DFT results

1. EtI adsorbed on amorphous Si3N4 with 4.3 NH2 and 4.3 NH per nm², coverage 0.86 × 10¹⁴ cm⁻², molecular state: HSE06-D3//r²SCAN+rVV10 (remark: not checked against measurements; one small patch, and a learned potential made the glass; the surface is metastable, as it has a lower form) E_slab+ads − E_slab − E_ads,free -0.68 eV